Computed values

Calculations on (cyclopentadienyl)tris(dimethylamido)zirconium adsorbed on a-SiO$_2$ with an OH site density of 4.1 sites/nm² (surface cell area 1.45 nm²) with HSE06-D3(BJ)//r²SCAN+rVV10 (remark: not checked against measurements; one patch of a glass that a learned potential made; the slab has a lower form) yield a molecular adsorption energy (negative if bound) of -1.38 eV.

Calculations on (cyclopentadienyl)tris(dimethylamido)hafnium adsorbed on a full inhibitor layer of butyltrihydroxysilane (bound by Si(nBu)(OH)3 + NH2* → SiC4H11O3* + NH3; 3.4 per nm²), less one molecule per cell, on a-Si$_3$N$_4$ with an areal density of 4.3 per nm² for NH$_2$ and 4.3 per nm² for NH (surface cell area 1.16 nm²) with rev-vdW-DF2//r²SCAN+rVV10 (remark: not checked against measurements; one patch of a glass that a learned potential made; the reference layer relaxed to a lower form; the slab has a lower form) yield a molecular adsorption energy (negative if bound) of -1.12 eV.

Calculations on bis(cyclopentadienyl)ruthenium adsorbed on a full inhibitor layer of pyridine (bound by pyridine → pyridine*; 2.5 per nm²), less one molecule per cell, on clean (0001) surface of ruthenium (surface cell area 1.57 nm²) with r²SCAN+rVV10 (remark: not checked against measurements) yield a molecular adsorption energy (negative if bound) of -0.74 eV.

Calculations on tetrakis(dimethylamido)molybdenum adsorbed on a full inhibitor layer of butanethiol (bound by BuSH → C4H9* + S* + ½ H2; 2.7 per nm²), less one molecule per cell, on clean (110) surface of tungsten (surface cell area 1.48 nm²) with rev-vdW-DF2//r²SCAN+rVV10 (remark: not checked against measurements; it binds more strongly between the inhibitors; its electronic state is in doubt) yield a molecular adsorption energy (negative if bound) of -1.08 eV.

Calculations on trimethylgallium adsorbed on a-Al$_2$O$_3$ with an OH site density of 7.2 sites/nm² (surface cell area 1.11 nm²) with r²SCAN+rVV10 (remark: not checked against measurements; includes a surface proton's move; one patch of a glass that a learned potential made; the slab has a lower form) yield a molecular adsorption energy (negative if bound) of -1.35 eV.

With optB88-vdW//r²SCAN+rVV10, we obtain for H2 adsorbed on O-covered TiN(111) (1 ML O in the sites the next N layer would occupy), 1/3 of the O carrying H (surface cell area 0.93 nm²) (remark: not checked against measurements) a molecular adsorption energy (negative if bound) of -0.10 eV.

Calculations on (cyclopentadienyl)tris(dimethylamido)hafnium adsorbed on a full inhibitor layer of 2,2,6,6-tetramethyl-3,5-heptanedione (enol) (bound by Hthd + OH* → C11H19O2* + H2O; 1.7 per nm²), less one molecule per cell, on a-HfO$_2$ with an OH site density of 6.7 sites/nm² (surface cell area 1.19 nm²) with r²SCAN+rVV10 (remark: not checked against measurements; one patch of a glass that a learned potential made) yield a molecular adsorption energy (negative if bound) of -1.14 eV.

With optB88-vdW//r²SCAN+rVV10, we obtain for acetic acid adsorbed on clean (111) surface of copper (surface cell area 0.88 nm²) (remark: not checked against measurements) a molecular adsorption energy (negative if bound) of -0.53 eV.

With HSE06-D3(BJ)//r²SCAN+rVV10, we obtain for butanethiol adsorbed on hydroxylated monoclinic ZrO2(-111), with 4.5 bridging OH per nm² (1.33 nm² cell) (remark: not checked against measurements; includes a rearrangement of the surface) a molecular adsorption energy (negative if bound) of -1.36 eV.

Calculations on tricarbonyl(trimethylenemethane)ruthenium adsorbed on a full inhibitor layer of butylphosphonic acid (bound by BuPO3H2 + OH* → PC4H10O3* + H2O; 3.4 per nm²), less one molecule per cell, on a-TiO$_2$ with an OH site density of 4.1 sites/nm² (surface cell area 1.46 nm²) with r²SCAN+rVV10 (remark: not checked against measurements; a better pose may have been missed; one patch of a glass that a learned potential made; the reference layer relaxed to a lower form) yield a molecular adsorption energy (negative if bound) of -0.54 eV.

With optB88-vdW//r²SCAN+rVV10, we obtain for GaCl3 adsorbed on a full inhibitor layer of butanethiol (bound by BuSH → C4H9S* + ½ H2; 5.9 per nm²), less one molecule per cell, on clean (110) surface of molybdenum (surface cell area 1.54 nm²) (remark: not checked against measurements) a molecular adsorption energy (negative if bound) of -0.54 eV.